First-principles data

palladium silver fluoride (PdAg2F) (P-6m2) was studied in r²SCAN, where its E_form equals -0.6 eV per atom. barium yttrium cobalt oxide (Ba2YCoO5) (P21) was studied in r2SCAN+U, where its E_form equals -2.7 eV per atom. Within r²SCAN, gold antimonide (Au5Sb3) (P4/mmm) is found to have an E_form of 0.1 eV per atom. Within r²SCAN, lanthanum rhodium antimonide (La2Rh3Sb2) (I213) is found to have an E_form of -0.9 eV per atom. intermetallic NbWCo (Fddd) was studied in r²SCAN, where its E_form equals 0.0 eV per atom. Within r2SCAN+rVV10, lanthanum cobalt telluride (La3CoTe) (Pnma) is found to have an E_form of -0.8 eV per atom. Within r²SCAN, molybdenum ruthenium gallium boride (Mo2Ru5GaB2) (P4/mbm) is found to have an E_form of -0.3 eV per atom. strontium niobium molybdenum oxide (Sr3Nb2MoO9) (P-3m1) was studied in r2SCAN+U, where its E_form equals -3.1 eV per atom.